compound & symmetry & case & theory & remark & result & measured \\
\hline
TaB(001) & Cmcm & 4.7 Å film & DFT-PBEsol & - & calculated band gap 0.00 eV & bulk TaB (Cmcm): band gap 0 eV (a metal, no gap) \\
HgZnTe$_{2}$(11$\bar{2}$0) & R3m & 4.4 Å film & DFT-PBEsol & - & surface energy 0.19 J/m2 & - \\
YCrO3 & Pnma & - & DFT (r2SCAN) & not the ground state & largest spin moment on one atom 2.834 μB & ordered moment 2.96 μB (for Cr, 4.2 K) \\
Bi2O2Se & I4/mmm & (101) surface, 3.7 Å film & DFT (LDA) & - & electron affinity 3.70 eV & - \\
PtSi$_{2}$C$_{2}$Sn(010) & Imm2 & 9.7 Å film & DFT-PBE & - & density of states within about 0.2 eV of the Fermi level 0.145 states/eV per atom & - \\
Sr2MnO4 & I4/mmm & Cr substituting for Mn, 1 in 4 & DFT (LDA) & - & lattice constant a 3.714 Å; lattice constant c 12.29 Å; mean distance from the doped site to its 6 nearest neighbours 1.883 Å; change in volume per atom 0.347 % & - \\
Pt4GeSi3 & Pmc21 & neutral N interstitial, 32-atom cell, from the pure elements & DFT-PBE & doubtful: it includes the strain energy of another functional's geometry & formation energy 2.28 eV & - \\
hcp Au(10$\bar{1}$0) & - & 20.2 Å film & PBE+D3(BJ) & - & work function 5.18 eV & Au (Fm-3m): work function 5.2 eV (approximate value) \\
In$_{3}$GaSc$_{2}$N$_{6}$ & Cm & - & WC & doubtful: it includes the strain energy of another functional's geometry & formation energy -0.63 eV/atom & - \\
TiNbO4 & Cmmm & (100) surface, 13.2 Å film & DFT-PBE & - & density of states within about 0.2 eV of the Fermi level 0.468 states/eV per atom & - \\
CdSnMoO$_{6}$(11$\bar{2}$0) & P312 & 8.0 Å film & DFT-PBE & - & electron affinity 5.63 eV & - \\
stannite Cu$_{2}$ZnSnSe$_{4}$ & - & neutral Cu antisite on the Sn site, 32-atom cell, from the pure elements & DFT (LDA) & doubtful: it includes the strain energy of another functional's geometry & formation energy 1.61 eV & - \\
wurtzite ZnO & P63mc & (10-10) surface, 5.7 Å film & DFT-PBE & - & surface energy 0.76 J/m2 & - \\
GaAl & C2/m & neutral Al vacancy, 36-atom cell & DFT-PBEsol & - & mean outward shift of the defect site's first shell of neighbours -0.073 Å; largest shift of a host atom 0.163 Å & - \\
Y$_{2}$BiO$_{2}$ & I4/mmm & - & DFT-PBE & - & density of states within about 0.4 eV of the Fermi level 0.127 states/eV per atom & - \\
ZnPbCl6 & - & sheet & HSE06@PBE & - & calculated band gap 3.02 eV & - \\